Simulation summary

| Compound | System | Theory | Remark | Result |
|---|---|---|---|---|
| an α-In2Se3-type monolayer of In2S2Se (S-In-S-In-Se from the bottom) | the polar form is the one with its fourfold metal below, in a form with sixfold metals and the middle anion centred (AbCaB), on its own relaxed lattice | DFT-LDA | not checked against measurements | energy measured from that of the polar configuration 14.80 meV per 5-atom cell |
| an α-In2Se3-type monolayer of In2Se2Te (Se-In-Se-In-Te from the bottom) | the polar form is the one with its fourfold metal below, in a form with the polarity reversed, on its own relaxed lattice | r2SCAN+rVV10 | not checked against measurements; rough, as the gap is nearly or fully closed | energy measured from that of the polar configuration -2.03 meV per 5-atom cell |
| GaInS2Se monolayer of the α-In2Se3 structure type, stacked S-Ga-Se-In-S upward from the bottom | polar AbBaC form in the polar form's cell, polar form meaning the one with the fourfold metal on the bottom side | DFT-LDA | not checked against measurements | energy measured from that of the polar configuration 0.61 meV per 5-atom cell |
| 2D Ga2O3 monolayer of the α-In2Se3 structure type | lowest form kept from a search in a 2×1 cell, on the polar form's lattice, space group P2/c | r2SCAN+rVV10 | not checked against measurements; only roughly relaxed, and may have returned to the polar or another known form | energy measured from that of the polar configuration 23.00 meV per 5-atom cell; magnitude of the vacuum-level difference across it 0.03 V; thickness from atomic positions (z_max − z_min) 4.21 Å |